HfZrO4 (space group No. 7), titanium–yttrium defect pair (Ti_Hf–Y_Zr), polar orthorhombic phase, Hf and Zr in alternate (001) planes, charge 0, spin 1/2, about C1 symmetry, nucleus: Y with 8 O at 2.16 to 3.02 Å, part of the defect, 2.38 Å from the atom with the most spin by DD-PBE0 on HSE06 geometries (remark: hardly checked against measurements for such a metal; a lower, rearranged state exists; the isotropic part lacks core polarization) -> A_iso(⁸⁹Y) 0.56 MHz, A_dip(⁸⁹Y) (A∥ = A_iso + 2A_dip) -0.47 MHz
C-type Y2O3, nitrogen–nitrogen defect pair (N_O–N_O), charge +3, spin 1/2, about C1 symmetry, nucleus: Y with 5 O at 2.15 to 2.31 Å and 1 N at 2.62 Å, 3.35 Å from the atom with the most spin by r2SCAN on HSE06 geometries (remark: the isotropic part lacks core polarization) -> A_iso(⁸⁹Y) -10.3 MHz, A_dip(⁸⁹Y) (A∥ = A_iso + 2A_dip) -1.97 MHz
wurtzite AlN (space group No. 186), germanium–yttrium defect pair (Ge_Al–Y_Al), charge 0, spin 1/2, about C1 symmetry, nucleus: Y with 5 N at 2.16 to 2.93 Å, part of the defect, 2.92 Å from the atom with the most spin by r2SCAN on HSE06 geometries (remark: this charge is never the stable one; the isotropic part lacks core polarization) -> A_iso(⁸⁹Y) -14.2 MHz, A_dip(⁸⁹Y) (A∥ = A_iso + 2A_dip) -6.64 MHz